Calculations on CaBiPO₆ (space group P312) with AM05 yield an average high-frequency dielectric constant of 4.363, a polarization-averaged long-wavelength refractive index of 2.089 and an optical birefringence (extraordinary minus ordinary) of -0.438.
Experimentally, KLaO2 (α-NaFeO2 type, R-3m) has a density of 4.72 g/cm³ (X-ray density). With r2SCAN meta-GGA, we obtain for KLaO2 (space group R3m) a density ρ of 4.629 g/cm^3, an average nearest-neighbor distance of 2.546 angstrom, an a-axis length of 3.685 angstrom, a lattice parameter c of 19.22 angstrom and a La-site bond length averaged over the 6 nearest neighbours of 2.453 angstrom.
With DFT (PBEsol), we obtain for NbAuAl (space group P6̄m2) (remark: without LO-TO splitting) a highest Γ-point phonon frequency of 344 cm^-1.
With GLLB-SC, we obtain for OsRuFe₂P₈ (space group C2/m) (+2% strain along the [001] axis, no transverse cell relaxation) a calculated band gap of 0.75 eV.
With r2SCAN meta-GGA, we obtain for LuSi₂NbO₈ (space group I4̄m2) a density ρ of 5.770 g/cm^3, an average nearest-neighbor distance of 1.710 angstrom, an a-axis length of 6.624 angstrom, a lattice parameter c of 5.930 angstrom and a Lu-site bond length averaged over the 8 nearest neighbours of 2.256 angstrom.
With DFT (PBEsol), we obtain for InGa₃P₄ (space group R3m) (constrained to the InGa₃As₄ lattice) a minimum optical phonon frequency ω_min at the Γ point (imaginary modes negative) of 54.75 cm^-1.
With r2SCAN meta-GGA, we obtain for KAlSbH (space group R3m) (+1% biaxial strain in the (0001) plane) an energy difference ΔE with respect to the unstrained lattice of 1.415 meV per atom and an average in-plane normal stress (+ tensile, − compressive) of 0.851 GPa.
With r²SCAN+rVV10, we obtain for Hf₃Pt₂SSe₉ (space group P3m1) a density ρ of 7.826 g/cm^3, an average nearest-neighbor distance of 2.588 angstrom, an a-axis length of 3.718 angstrom, a lattice parameter c of 29.57 angstrom and a Pt-site bond length averaged over the 6 nearest neighbours of 2.512 angstrom.